Simulation summary

PET-OMAD-S (machine-learned potential) predicts that ordered RuGe₀.₂₅Si₀.₇₅ (R3, #146) (+2% biaxial (0001) strain at constant perpendicular cell length) (remark: without LO-TO splitting) has a highest Γ-point phonon frequency of 405 1/cm.

r2SCAN predicts that Y2SnSiO7 (Cm) (remark: doubtful) has a hole eff. mass (directional harmonic avg.) of 3.881 m_e.

PBE predicts that ordered Ta₀.₅Nb₀.₅Co₂ (P6̄m2, #187) ((0001) biaxial strain, ε = +0.8%) has a magnetization M of 0.36 μ_B/atom.

MACE-MPA-0 (machine-learned potential) gives Cd₂HgTe₃ (C222, #21) a total-energy difference E − E(ordered I4̄m2) of -0.026 meV per atom.

PET-OMAD-S (machine-learned potential) predicts that CdZn5O6 (Cm) (-2% uniaxial strain along [100]) has a strain energy Es of 1.547 meV per atom and a uniaxial tensile stress (negative in compression) of -1.935 GPa.

LDA predicts that MgGa2As2 (Cmmm) has a cell volume per atom of 19.5 Å³/atom.

PET-OMat-S (machine-learned potential) predicts that ordered In₀.₂Al₀.₈As₀.₆Sb₀.₄ (R3m, #160) has a minimum optical phonon frequency ω_min at the Γ point (imaginary modes negative) of 36.70 1/cm.

LDA predicts that a 2D form of NbMoS₃Se (remark: doubtful) has an electron work function of 6.25 eV.